Calculated properties

We ran transition-state theory on rev-vdW-DF2//r2SCAN+rVV10 on the reaction N-H* + Hf(NMe2)4 → N-Hf(NMe2)3* + HNMe2 (Hf(NMe2)4 = tetrakis(dimethylamido)hafnium) at a full inhibitor layer of pivalic acid (bound by tBuCOOH + NH2* → C5H9O2* + NH3; 3.4 per nm²) on amorphous Si3N4 surface with 4.3 NH2 nm⁻² and 4.3 NH nm⁻² (1.16 nm² cell, gas at 10 Pa) (remark: not checked against measurements; from a constrained structure, not a true saddle; its edge-sharing tetrahedra may be unusually reactive; one patch of a glass that a learned potential made; the final products' energy is unknown; the slab has a lower form; with estimated vibrations) and found that its log10 of the site-normalized net reaction rate in s⁻¹ at 150 °C, with competing channels neglected is -115.9, its log10 of the site-normalized net reaction rate in s⁻¹ at 250 °C, with competing channels neglected is -95.0 and its log10 of the site-normalized net reaction rate in s⁻¹ at 350 °C, with competing channels neglected is -80.8.

When La-doped t-ZrO2 (P42/nmc, 12.5% cation substitution, 3.12% of O sites vacant for charge compensation, dopants filling successive cation planes normal to the polar-phase c axis) (stress-free, Zr28La4O62 cell) is calculated with r2SCAN+rVV10 (remark: the tetragonal cell is distorted, and is tetragonal only on average), the mean Born effective charge on La atoms is 4.29 e, the mean Born effective charge on Zr atoms is 5.40 e and the mean Born effective charge on O atoms is -2.71 e.

We ran HSE06//r2SCAN+rVV10 on Si(100)-(2×1), with one H on each dimer atom, after adsorbing 2.5 HCl per nm² (1.18 nm² cell) (remark: a rebuilt layer, which a real surface needn't reach; r2SCAN+rVV10 missed its lab check on level shifts) and found that its vacuum level shift relative to the unmodified surface, referenced to the electrostatic potential deep in the slab is 0.40 eV.

When the gas-phase dissociative electron attachment e⁻ + Pd(hfac)2 → Pd(hfac)⁻ + hfac (hfac: hexafluoroacetylacetonato) is calculated with PBE0-D3(BJ)//ωB97X-D3(BJ) (remark: not checked against measurements), the thermochemical onset at 0 K is 1.78 eV.

When the gas-phase reaction WO3⁻ → WO2⁻ + O is calculated with ωB97M-V//ωB97X-D3(BJ) (remark: not checked against measurements), the energy change on dissociation at 0 K is 7.42 eV.

We ran DFT-r2SCAN on an In atom (bonded to 5 O; 3.82 Å from the defect) at an O vacancy holding one H (charge -1; as H on metal; the missing O was bonded to 2 In and 2 Zn; nearest metals Zn at 1.8 Å, Zn at 1.9 Å, In at 2.1 Å, In at 2.5 Å and Zn at 3.6 Å) in amorphous indium gallium zinc oxide with an atomic ratio of In:Ga:Zn = 4:2:3 (remark: not checked against measurements; a learned potential made the glass; it may ionize in a larger cell; metals trap two of the electrons, and in HSE06 such forms are almost never as stable as charge +1; without the cell's charged background, about 0.2 eV higher per unit of positive charge; with the core hole its sign may differ) and found that its initial-state In 1s core-level shift (CLS) from the mean In binding energy in the defect-free film is 0.05 eV and its defect-induced initial-state shift in the In 1s binding energy of the same atom is 0.15 eV.

When the gas-phase dissociative electron attachment e⁻ + OsO2Cl → OsO2 + Cl⁻ is calculated with r2SCAN-D4//ωB97X-D3(BJ) (remark: not checked against measurements), the thermochemical onset at 0 K is 0.67 eV.

When the reaction benzotriazole → C6H4N3* + H* (by C-H scission) on bare Cu(111) (0.88 nm² cell) is calculated with optB88-vdW//r2SCAN+rVV10 (remark: r2SCAN+rVV10 missed its lab check on barriers), the energy barrier with respect to the adsorbed state is 1.27 eV and the transition-state level, with the zero of energy at the separated reactants is 0.40 eV.